Ge4Bi3InTe10 (Pm), neutral Ge-on-Te antisite (site 10 of 10), 36-atom cell, from the pure elements by HSE (remark: doubtful: it includes the strain energy of another functional's geometry) => defect formation energy 1.38 eV